Crystal	Case	Functional	Remark	Result
Cl substituting for Si at the coincidence interface of tetragonal WSi2(110) with Ta-terminated WC-type TaN(0001)	area per solute 0.71 nm², supercell with 4:9 surface cells, rotation angle 0.2°, in-plane strains in TaN of 3.1% and 2.3%	r²SCAN	not checked against measurements; an idealized interface, with no sites tried inside the TaN; the host has moments that may be an artifact; the conductor would break within itself first	surface segregation energy of a substitutional solute from bulk WSi2 onto the WSi2 fracture surface (< 0 when bound) -5.56 eV
S on the W site at the coincidence interface between tetragonal WSi2(110) and N-terminated TiN(111)	area per solute 0.71 nm², supercell with 4:9 surface cells, rotation angle 0.2°, in-plane strains in TiN of 1.2% and 0.4%	r²SCAN	not checked against measurements; an idealized interface, with no sites tried inside the TiN; a lower, rearranged form isn't counted	surface segregation energy of a substitutional solute from bulk WSi2 onto the WSi2 fracture surface (< 0 when bound) -8.21 eV
P substituting for W at the coincidence interface of tetragonal WSi2(110) with Si-terminated 3C-SiC(111)	area per solute 0.71 nm², supercell with 4:9 surface cells, rotation angle 0.2°, in-plane strains in SiC of -1.7% and -2.5%	r²SCAN	not checked against measurements; an idealized interface, with no sites tried inside the SiC; includes a transfer of charge that parted faces wouldn't have	free-surface segregation energy E_seg^FS (solute on the SiC fracture surface, referenced to a substitutional site in bulk WSi2, negative if bound) -6.75 eV